Simulation summary

1. monoclinic ZrO2 (space group P21/c), interstitial O next to interstitial O, charge +2: r²SCAN (remark: such values missed their lab check) initial-state O 1s binding-energy shift from the perfect crystal (one atom 0.5 Å from the defect's centre) 3.44 eV, initial-state O 1s binding-energy shift from the perfect crystal (one atom 1.9 Å from the defect's centre, the lower in value of 2 sorts there) 2.34 eV, initial-state O 1s binding-energy shift from the perfect crystal (one atom 1.9 Å from the defect's centre, the higher in value of 2 sorts there) 5.81 eV, initial-state O 1s binding-energy shift from the perfect crystal (one atom 2.6 Å from the defect's centre) 0.33 eV, initial-state O 1s binding-energy shift from the perfect crystal (one atom 2.7 Å from the defect's centre) 3.52 eV, initial-state O 1s binding-energy shift from the perfect crystal (one atom 2.9 Å from the defect's centre, the lower in value of 2 sorts there) 0.59 eV